| compound | method | remark | upper-bound log₁₀[k$_{∞}$(100 °C)/(cm³ molec⁻¹ s⁻¹)] | upper-bound log₁₀[k$_{∞}$(200 °C)/(cm³ molec⁻¹ s⁻¹)] | upper-bound log₁₀[k$_{∞}$(300 °C)/(cm³ molec⁻¹ s⁻¹)] | upper-bound log₁₀[k$_{∞}$(400 °C)/(cm³ molec⁻¹ s⁻¹)] |
|---|---|---|---|---|---|---|
| gas-phase reaction MoCl$_{5}$ + HCOOH → Mo(HCOO)Cl$_{4}$ + HCl | collision-limit rate theory on r2SCAN-D4//ωB97X-D3(BJ) (ωB97X-V for some structures) | the same calculation in ωB97M-V missed its lab check on rates; no saddle was found, and the real rate may be far lower | -9.5 | -9.6 | -9.6 | -9.7 |